Task: estimate the SevenNet-l3i5 (machine-learned potential) result for BaMgAl3 (I-4m2).
Answer: lowest zone-center optical phonon frequency (negative if imaginary) 85.05 cm⁻¹

Q: What does PBEsol give for trigonal TaV5 (P-3m1)?
A: The lowest zone-center optical phonon frequency (negative if imaginary) is 126.9 cm⁻¹.

Q: What does WC give for rhombohedral NaLi2BiCl6 (R3)?
A: The lowest zone-center optical phonon frequency (negative if imaginary) is 76.45 cm⁻¹.

Q: What does r2SCAN give for tetragonal TiSi (P4/mmm)?
A: The lowest zone-center optical phonon frequency (negative if imaginary) is 228.5 cm⁻¹.

Q: What does rVV10 give for rhombohedral CaMgSbCl (R-3m)?
A: The lowest zone-center optical phonon frequency (negative if imaginary) is 60.82 cm⁻¹.

Task: estimate the EAM (force field) result for rhombohedral CoAgCu3 (R3m).
Answer: lowest zone-center optical phonon frequency (negative if imaginary) 48.30 cm⁻¹

Q: What does PBEsol give for trigonal LiIrTe2 (P-3m1) (+2.25% shear deformation between [11-20] and [1-100])?
A: The lowest zone-center optical phonon frequency (negative if imaginary) is 145.5 cm⁻¹.

Task: estimate the r²SCAN+D3(BJ) result for 1T-TaSe2 (uniaxially strained by +2% along [1-100]).
Answer: lowest zone-center optical phonon frequency (negative if imaginary) 151.6 cm⁻¹

Task: estimate the PBEsol result for trigonal Sc2N (P-3m1).
Answer: lowest zone-center optical phonon frequency (negative if imaginary) 212.6 cm⁻¹

Task: estimate the HSE06 result for hexagonal Ni3In (P63/mmc) ((11-20) in-plane biaxial strain of +4.5%) (remark: doubtful).
Answer: lowest zone-center optical phonon frequency (negative if imaginary) -542.7 cm⁻¹

Task: estimate the MACE-MPA-0 (machine-learned potential) result for Nb5Mn (Cmmm).
Answer: lowest zone-center optical phonon frequency (negative if imaginary) 131.4 cm⁻¹

Task: estimate the PET-OMat-S (machine-learned potential) result for D0a NbNi3 ((010) in-plane biaxial strain of -1.6%).
Answer: lowest zone-center optical phonon frequency (negative if imaginary) 140.5 cm⁻¹